Computed values

compound & space group & system & theory & remark & result \\
\hline
TaNbCuAl3 & R3m & +2% uniaxial strain along [1-100] & r²SCAN & - & E$_{strained}$ − E$_{unstrained}$ 5.519 meV atom⁻¹; longitudinal stress in uniaxial tension (+) or compression (−) 5.791 GPa \\
InAl$_2$N$_3$ & I-4m2, tetragonal & (001) plane strained biaxially by +0.5% & MACE-MPA-0 (machine-learned potential) & - & E$_{strained}$ − E$_{unstrained}$ 0.381 meV atom⁻¹; mean in-plane stress σ$_∥$ (positive = tensile) 0.996 GPa \\
CuPt-ordered InAlP$_2$ & R3m, rhombohedral & (0001) plane strained biaxially by -2% & GGA-PBEsol & - & E$_{strained}$ − E$_{unstrained}$ 9.414 meV atom⁻¹; mean in-plane stress σ$_∥$ (positive = tensile) -3.360 GPa \\
zinc blende SiGe & - & +1.5% shear, axes [001] and [110] & Tersoff (force field) & - & E$_{strained}$ − E$_{unstrained}$ 1.040 meV atom⁻¹; τ$_{shear}$ 1.044 GPa \\
perovskite lanthanum lutetium oxide & - & ε_[100] = +1%, uniaxial & r²SCAN & - & E$_{strained}$ − E$_{unstrained}$ 0.901 meV atom⁻¹; longitudinal stress in uniaxial tension (+) or compression (−) 1.978 GPa \\
GaAl$_3$N$_4$ & P-4m2, tetragonal & (001) plane strained biaxially by -2.4% & OFR2 & - & E$_{strained}$ − E$_{unstrained}$ 11.31 meV atom⁻¹; mean in-plane stress σ$_∥$ (positive = tensile) -7.224 GPa \\
K$_2$Ag$_2$ThS$_4$ & C2/m, monoclinic & ε_[100] = -1.6%, uniaxial & GGA-PBEsol & - & E$_{strained}$ − E$_{unstrained}$ 1.467 meV atom⁻¹; longitudinal stress in uniaxial tension (+) or compression (−) -1.202 GPa \\
Heusler TaCo$_2$Al & - & (001) plane strained biaxially by -1.5% & SevenNet-0 (machine-learned potential) & - & E$_{strained}$ − E$_{unstrained}$ -0.432 meV atom⁻¹; mean in-plane stress σ$_∥$ (positive = tensile) -0.022 GPa \\
tetragonal lead titanium oxide & P4mm, tetragonal & +2.4% shear, axes [100] and [001] & LDA & doubtful: it relaxed to a cell whose proportions differ from the given one's by over 8% & E$_{strained}$ − E$_{unstrained}$ 1.531 meV atom⁻¹; τ$_{shear}$ 1.829 GPa \\
cubic Fr2AgGaF6 & Fm-3m, #225 & biaxial ε_∥ = +0.75%, (111) plane & r2SCAN+D3(BJ)-ATM & - & E$_{strained}$ − E$_{unstrained}$ 0.464 meV atom⁻¹; mean in-plane stress σ$_∥$ (positive = tensile) 0.564 GPa \\
zinc tin antimonide (ZnSnSb$_2$) & I-42d, tetragonal & +3.6% biaxial strain in (001), no Poisson relaxation & PET-OMAD-S (machine-learned potential) & - & E$_{strained}$ − E$_{unstrained}$ 23.00 meV atom⁻¹; mean in-plane stress σ$_∥$ (positive = tensile) 3.029 GPa \\
rutile stannic oxide & P4$_2$/mnm, tetragonal & +3% shear, axes [100] and [001] & vdW-DF-C09 & - & E$_{strained}$ − E$_{unstrained}$ 2.858 meV atom⁻¹; τ$_{shear}$ 2.365 GPa \\
PdPtSn$_2$S$_8$ & P-1, triclinic & (100) plane strained biaxially by +1.2% & r2SCAN+D3(BJ) & - & E$_{strained}$ − E$_{unstrained}$ 3.432 meV atom⁻¹; mean in-plane stress σ$_∥$ (positive = tensile) 2.174 GPa \\
PbCdSn$_2$Se$_4$ & P2/m, monoclinic & (001) plane strained biaxially by +0.8% & GGA-PBEsol & - & E$_{strained}$ − E$_{unstrained}$ 0.732 meV atom⁻¹; mean in-plane stress σ$_∥$ (positive = tensile) 0.562 GPa \\
RuO2 & P42/mnm & -2.25% biaxial strain in the (001) plane, other dimensions held & GFN1-xTB (tight binding) & - & E$_{strained}$ − E$_{unstrained}$ 12.59 meV atom⁻¹; mean in-plane stress σ$_∥$ (positive = tensile) -9.478 GPa \\
Ca$_2$SnTe$_3$ & Immm, orthorhombic & uniaxially strained by +2% along [010], zero transverse strain & PET-OMAD-S (machine-learned potential) & - & E$_{strained}$ − E$_{unstrained}$ 3.756 meV atom⁻¹; longitudinal stress in uniaxial tension (+) or compression (−) 1.848 GPa \\
K$_2$CaIBr$_3$ & Cm, monoclinic & ε_[010] = +3%, uniaxial & r²SCAN & - & E$_{strained}$ − E$_{unstrained}$ 2.886 meV atom⁻¹; longitudinal stress in uniaxial tension (+) or compression (−) 0.872 GPa \\
In$_2$Ga$_3$P$_3$As$_2$ & R3m, rhombohedral & +1.5% biaxial strain in (11-20), no Poisson relaxation & r²SCAN & - & E$_{strained}$ − E$_{unstrained}$ 5.670 meV atom⁻¹; mean in-plane stress σ$_∥$ (positive = tensile) 2.500 GPa \\
cubic double perovskite strontium aluminum tantalate & - & ε_[001] = +1.2%, uniaxial & PET-OMat-S (machine-learned potential) & - & E$_{strained}$ − E$_{unstrained}$ 1.154 meV atom⁻¹; longitudinal stress in uniaxial tension (+) or compression (−) 2.479 GPa \\
MgZnO$_2$ & I4$_1$/amd, tetragonal & ε_[001] = -0.8%, uniaxial & WC & - & E$_{strained}$ − E$_{unstrained}$ 0.350 meV atom⁻¹; longitudinal stress in uniaxial tension (+) or compression (−) -1.528 GPa \\
RbBrF2 & P63/mmc & -1% biaxial strain in the (0001) plane & GGA-PBEsol & - & E$_{strained}$ − E$_{unstrained}$ 0.387 meV atom⁻¹; mean in-plane stress σ$_∥$ (positive = tensile) -0.183 GPa \\
InPS$_4$ & I-4, tetragonal & ε_[001] = +0.5%, uniaxial & r²SCAN & - & E$_{strained}$ − E$_{unstrained}$ 0.028 meV atom⁻¹; longitudinal stress in uniaxial tension (+) or compression (−) 0.072 GPa \\
Ag2SnPbBr6 & Cm & +1% biaxial strain in the (001) plane & SevenNet-0 (machine-learned potential) & - & E$_{strained}$ − E$_{unstrained}$ 2.012 meV atom⁻¹; mean in-plane stress σ$_∥$ (positive = tensile) 0.206 GPa \\
α-zinc diphosphide & P4$_3$2$_1$2, tetragonal & uniaxially strained by -2.25% along [001], zero transverse strain & r²SCAN & - & E$_{strained}$ − E$_{unstrained}$ 4.269 meV atom⁻¹; longitudinal stress in uniaxial tension (+) or compression (−) -3.127 GPa \\